| crystal | space group | measured | theory | bulk modulus [GPa] |
|---|---|---|---|---|
| orthorhombic CdCeCsSe3 | Cmcm | - | r²SCAN+rVV10 | 24 |
| cubic Mn2VTi3C | F-43m | - | DFT (r2SCAN) | 118 |
| monoclinic BaSiP2O8 | C2/m | - | DFT (r2SCAN) | 90 |
| monoclinic SnTl4S4 | C2/m | - | r²SCAN+rVV10 | 29 |
| Heusler AlHfCo2 | - | - | DFT (r2SCAN) | 162 |
| monoclinic CrMnBeO4 | P21/c | - | r²SCAN+U | 197 |
| Al2V3O6 | C2/m | - | r²SCAN+U | 180 |
| trigonal UTl2O6 | P321 | - | r²SCAN+rVV10 | 129 |
| Li2GeIrO6 | Pnn2 | - | DFT (r2SCAN) | 129 |
| orthorhombic lithium hydroxychloride (Li2(OH)Cl) | Pnma | - | DFT (r2SCAN) | 24 |
| monoclinic Na3BP2O8 | C2/c | - | DFT (r2SCAN) | 59 |
| orthorhombic vanadium(II) iodide (VI2) | Pnnm | VI2 (P-3m1): bulk modulus 27.4 GPa | r²SCAN+U+rVV10 | 35 |
| monoclinic Zn3CuO4 | Pc | - | r²SCAN+U+rVV10 | 148 |
| PbNiO3 | Fd-3m | - | DFT (r2SCAN) | 164 |
| MgFe10V6O24 | C2/m | - | DFT (r2SCAN) | 175 |
| orthorhombic NiMgO2 | Pnnm | - | r²SCAN+U | 185 |